We ran DFT (r2SCAN) on C in place of Si at the interface of Er3Si5(11-21) on Si(001) (1.69×10¹⁴ per cm²) (remark: another sort of site lies lower; a nearly equal site gives another shift; an idealized interface; this method failed its lab check) and found that its segregation energy relative to bulk silicon is -0.53 eV, its impurity segregation energy (interface minus bulk Er<sub>3</sub>Si<sub>5</sub>) is -0.79 eV, its partitioning energy (bulk Er<sub>3</sub>Si<sub>5</sub> minus bulk Si) is 0.26 eV and its change in electron barrier height upon doping is -0.09 eV.